Calculated properties

tetragonal PdMn3(001) surface (space group P-4m2, #115) by r2SCAN → E_surf 1.76 J m-2
ScZr2NbFe8 (space group P-4m2), (111) surface by r2SCAN+rVV10 → E_surf 2.79 J m-2
orthorhombic Ag2SiO3(100) surface (space group Cmc21, #36) by r2SCAN → E_surf 0.42 J m-2
monoclinic Rb3AsTeSeS2(10-1) surface (space group P21/c, #14) by r2SCAN → E_surf 0.18 J m-2
tetragonal MnMo3(110) surface (space group P4/mmm, #123) by r2SCAN → E_surf 2.63 J m-2
monoclinic Ca5P3(110) surface (space group C2/m, #12) by r2SCAN → E_surf 0.82 J m-2
Fe6CoRhPt (space group P-3m1), (01-13) surface by r2SCAN → E_surf 2.51 J m-2
monoclinic Mn4Ge(111) surface (space group C2/m, #12) by r2SCAN → E_surf 1.15 J m-2
Hf9Ta10O16H13 (space group I-4m2), (103) surface by r2SCAN+rVV10 → E_surf 2.23 J m-2
BiO2 (space group C2/c), (20-1) surface by r2SCAN → E_surf 0.88 J m-2
rhombohedral Fe6Mn2Ta(5-4-13) surface (space group R-3, #148) by r2SCAN → E_surf 2.39 J m-2
CoRu (space group P63/mmc), (10-12) surface by r2SCAN → E_surf 2.45 J m-2
tetragonal Fe2YB2(105) surface (space group I4/mmm, #139) by r2SCAN → E_surf 2.16 J m-2
CrTh2N3 (space group Immm), (013) surface by PBEsol → E_surf 1.77 J m-2
orthorhombic B5O3N3(211) surface (space group Ama2, #40) by r2SCAN → E_surf 1.78 J m-2
monoclinic Tc2SBr2Cl4(111) surface (space group C2/m, #12) by r2SCAN+rVV10 (remark: perhaps lowered by a distortion) → E_surf 0.36 J m-2
monoclinic AlLiH4(010) surface (space group P21/c, #14) by r2SCAN → E_surf 0.49 J m-2
tetragonal NiMo(103) surface (space group P4/nmm, #129), non-spin-polarized by r2SCAN → E_surf 2.71 J m-2
rhombohedral CdTe(11-20) surface (space group R-3, #148) by r2SCAN+rVV10 → E_surf 0.19 J m-2
perovskite GaYO3(001) surface by r2SCAN → E_surf 1.53 J m-2
chalcopyrite MgSiAs2(102) surface by r2SCAN → E_surf 0.75 J m-2
tetragonal HfSr2S4(103) surface (space group I-42d, #122) by r2SCAN+rVV10 (remark: perhaps lowered by a distortion) → E_surf 0.50 J m-2
cubic MnMo(210) surface (space group Fd-3m, #227) by PBEsol → E_surf 3.15 J m-2
tetragonal FeMnMo(210) surface (space group P4122, #91) by r2SCAN → E_surf 2.50 J m-2